| compound | space group | system | functional | remark | result |
|---|---|---|---|---|---|
| NbV4W5 | #123 | - | vdW-DF2 | - | density of states within about 0.2 eV of the Fermi energy 0.770 states/eV per atom |
| Ti6CO2 | #58 | (001) face, 4.4 Å thick layer | r2SCAN meta-GGA | - | density of states within about 0.2 eV of the Fermi energy 0.765 states/eV per atom |
| SrLa2Cu6 | #191 | (10-10) face, 6.4 Å thick layer | r2SCAN meta-GGA | - | density of states within about 0.2 eV of the Fermi energy 0.849 states/eV per atom |
| Sc2Ru3Al | #65 | - | r2SCAN meta-GGA | - | density of states within about 0.2 eV of the Fermi energy 0.776 states/eV per atom |
| beta-TiCu3 | - | (100) face, 8.5 Å thick layer | r2SCAN+D3(BJ) | - | density of states within about 0.2 eV of the Fermi energy 0.725 states/eV per atom |
| VSnSSe3 | #6 | sheet, 1L | rVV10 | - | density of states within about 0.2 eV of the Fermi energy 0.484 states/eV per atom; spin polarization near EF 48.96 %; highest spin magnetic moment among all atomic sites 0.829 μ_B |
| SrNi2Ga2 | #70 | - | optPBE-vdW | - | density of states within about 0.2 eV of the Fermi energy 0.587 states/eV per atom |
| PdAg3 | #194 | (10-10) face, 9.8 Å thick layer | HSE06 hybrid DFT | doubtful | density of states within about 0.2 eV of the Fermi energy 0.276 states/eV per atom |